| Formula | System | Theory | Remark | Adsorption energy ΔE_ads (exothermic negative) [eV] | Change in adsorption energy relative to the clean surface (positive = weaker binding) [eV] |
|---|---|---|---|---|---|
| I(ads) on CoSi(100) with mixed Co–Si termination and 13.7 Si(ads) per nm² already present | 1.17 nm² of surface per periodic cell | optB88-vdW//rev-vdW-DF2 | the same calculation in rev-vdW-DF2 missed its lab check on clean surfaces | -2.69 | 0.00 |